Simulation summary

With r²SCAN+rVV10, we obtain for VRbN2 (space group P4/nmm) a net magnetization of 0.00 μB per atom.

Calculations on BiIn3Ag (space group P4/nmm) with r2SCAN meta-GGA yield a formation energy from the elements of -0.03 eV/atom.